Q: What does r2SCAN+rVV10 give for the Na3GeTe3 (010) surface (P21/c) (Na termination above Te)?
A: The average surface stress (f_xx + f_yy)/2 (positive in tension) is 0.1 N/m.

Task: estimate the r2SCAN+rVV10 result for the C9H7NaO7 (101) surface (P-1) (O termination above H).
Answer: average surface stress (f_xx + f_yy)/2 (positive in tension) 0.1 N/m

Q: What does r²SCAN give for the Sm3Os (001) surface (Pnma) (Os termination above Sm)?
A: The average surface stress (f_xx + f_yy)/2 (positive in tension) is -0.4 N/m.

Q: What does r2SCAN+rVV10 give for the CsAgBr2 (010) surface (Cmcm) (Br termination above Cs)?
A: The average surface stress (f_xx + f_yy)/2 (positive in tension) is 0.2 N/m.

Q: What does r²SCAN give for the V2C (010) surface (Pbcn) (V2C termination above V2C)?
A: The average surface stress (f_xx + f_yy)/2 (positive in tension) is 1.0 N/m.

Q: What does r²SCAN give for the (001) surface of Ba2Cu2CrF12 (P-1) (ending in F over F)?
A: The average surface stress (f_xx + f_yy)/2 (positive in tension) is 0.9 N/m.

Task: estimate the r2SCAN+rVV10 result for the BaPd2Sb2 (103) surface (I4/mmm) (Pd termination above Sb).
Answer: average surface stress (f_xx + f_yy)/2 (positive in tension) 0.1 N/m

Q: What does r²SCAN give for the (100) surface of A15 V3Au (Pm-3n) (ending in half a plane of V over V2Au)?
A: The average surface stress (f_xx + f_yy)/2 (positive in tension) is 1.0 N/m.

Task: estimate the r²SCAN result for the La2CuSbS6 (010) surface (P21/c) (2 S termination above La).
Answer: average surface stress (f_xx + f_yy)/2 (positive in tension) 0.5 N/m

Task: estimate the r²SCAN result for the Ag2NiCr3Se8 (0001) surface (R-3m) (half a layer of Ni termination above Ag).
Answer: average surface stress (f_xx + f_yy)/2 (positive in tension) -0.4 N/m

Q: What does r²SCAN give for the Ca2Zr3O8 (100) surface (C2/m) (Ca termination above 2 O)?
A: The average surface stress (f_xx + f_yy)/2 (positive in tension) is -1.4 N/m.

Q: What does r²SCAN give for the CaC2 (001) surface (I4/mmm) (C termination above Ca)?
A: The average surface stress (f_xx + f_yy)/2 (positive in tension) is 0.3 N/m.